We ran r2SCAN+SOC on Y4C7 in P2_1/c (remark: The undoped crystal's own electrons and holes change the coefficient by 10 μV/K or more up to 10¹⁹ per cm³ at 900 K, and the second set's often at heavier doping and lower temperature too. Those values hang on the gap, and on giving electrons and holes the same relaxation time. r2SCAN usually makes a gap too narrow. HSE06 gives these bands a gap of 1.19 eV) and found that its 900 K undoped thermopower along the axis of third-highest σ is -5 uV/K.
We ran HSE06+SOC on Sr3AlSb3 in Cmce and found that its Seebeck coefficient Sa of the undoped material at 600 K is -5 uV/K and its Seebeck tensor component Scc at 900 K without doping is -59 uV/K.
We ran HSE06+SOC on α-Na2MgPb and found that its S (undoped, 600 K) is -6 uV/K.
We ran r2SCAN+SOC on CsNdTe2 in R-3m and found that its S (undoped, 600 K) is -95 uV/K.
We ran r2SCAN+SOC on ordered CuGa0.5Al0.5O2 in P-3m1 and found that its S (undoped, 900 K) is -509 uV/K.
When orthorhombic CaPbO3 is calculated with r2SCAN+SOC (remark: The undoped crystal's own electrons and holes change the coefficient by 10 μV/K or more up to 10¹⁸ per cm³ at 900 K, and the second set's often at heavier doping and lower temperature too. Those values hang on the gap, and on giving electrons and holes the same relaxation time. r2SCAN usually makes a gap too narrow. HSE06 gives these bands a gap of 1.70 eV), the Seebeck coefficient Sa of the undoped material at 600 K is -572 uV/K, the thermopower S (undoped, b direction, 600 K) is -450 uV/K and the Seebeck tensor component Scc at 600 K without doping is -683 uV/K.
When ordered Ba0.5Ca0.5Te2 in P4/nbm is calculated with r2SCAN+SOC (remark: The undoped crystal's own electrons and holes change the coefficient by 10 μV/K or more up to 10¹⁹ per cm³ at 600 K and up to 10¹⁹ at 900 K, and the second set's often at heavier doping and lower temperature too. Those values, of which some even have their sign reversed, hang on the gap, and on giving electrons and holes the same relaxation time. r2SCAN usually makes a gap too narrow. HSE06 gives these bands a gap of 0.80 eV), the Seebeck coefficient Sa of the undoped material at room temperature is 17 uV/K.
We ran r2SCAN+SOC on WMo2S6 in P3m1 (remark: The undoped crystal's own electrons and holes change the coefficient by 10 μV/K or more up to 10¹⁸ per cm³ at 900 K, and the second set's often at heavier doping and lower temperature too. Those values hang on the gap, and on giving electrons and holes the same relaxation time. r2SCAN usually makes a gap too narrow. HSE06 gives these bands a gap of 1.45 eV) and found that its Seebeck tensor component Scc at 600 K without doping is 269 uV/K and its Seebeck tensor component Scc at 900 K without doping is 161 uV/K.
We ran r2SCAN+SOC on CaSn4Te5 in Immm (remark: The undoped crystal's own electrons and holes change the coefficient by 10 μV/K or more up to 10¹⁸ per cm³ at 600 K and up to 10¹⁹ at 900 K, and the second set's often at heavier doping and lower temperature too. Those values hang on the gap, and on giving electrons and holes the same relaxation time. r2SCAN usually makes a gap too narrow. HSE06 gives these bands a gap of 0.40 eV) and found that its S (undoped, 900 K) is 44 uV/K.
We ran r2SCAN+SOC on Lu3BC3 in Cmcm (remark: The undoped crystal's own electrons and holes change the coefficient by 10 μV/K or more up to 10²¹ per cm³ at 300 K, up to 10²¹ at 600 K and up to 10²¹ at 900 K, and the second set's often at heavier doping and lower temperature too. Those values, of which some even have their sign reversed, hang on the overlap, and on giving electrons and holes the same relaxation time. r2SCAN can close a real gap) and found that its thermopower S (undoped, b direction, 300 K) is 8 uV/K.
We ran r2SCAN+SOC on Cu2P7 in C2/m (remark: The undoped crystal's own electrons and holes change the coefficient by 10 μV/K or more up to 10¹⁸ per cm³ at 900 K, and the second set's often at heavier doping and lower temperature too. Those values hang on the gap, and on giving electrons and holes the same relaxation time. r2SCAN usually makes a gap too narrow) and found that its S (undoped, 900 K) is 38 uV/K.
When half-Heusler LiZnSb is calculated with HSE06+SOC, the S (undoped, 600 K) is 100 uV/K.
We ran r2SCAN+SOC on In3SbS6 in P2_1/m and found that its thermoelectric power of the undoped crystal along its second-best conducting axis at 900 K is -369 uV/K.
We ran r2SCAN+SOC on Y2GeNbN5 in Cmc2_1 (remark: The undoped crystal's own electrons and holes change the coefficient by 10 μV/K or more up to 10¹⁸ per cm³ at 600 K and up to 10¹⁹ at 900 K, and the second set's often at heavier doping and lower temperature too. Those values, of which some even have their sign reversed, hang on the gap, and on giving electrons and holes the same relaxation time. r2SCAN usually makes a gap too narrow. HSE06 gives these bands a gap of 1.09 eV) and found that its Seebeck tensor component Scc at 900 K without doping is -26 uV/K.
When Ca2Sb2O2Se3 in C2/m is calculated with HSE06+SOC, the S (undoped, 300 K) is 50 uV/K and the S (undoped, 600 K) is 1 uV/K.
When Ba2Ge in Pnma is calculated with r2SCAN+SOC (remark: The undoped crystal's own electrons and holes change the coefficient by 10 μV/K or more up to 10¹⁸ per cm³ at 300 K, up to 10¹⁹ at 600 K and up to 10²⁰ at 900 K, and the second set's often at heavier doping and lower temperature too. Those values, of which some even have their sign reversed, hang on the gap, and on giving electrons and holes the same relaxation time. r2SCAN usually makes a gap too narrow. HSE06 gives these bands a gap of 0.33 eV), the Seebeck tensor component Scc at 600 K without doping is -60 uV/K.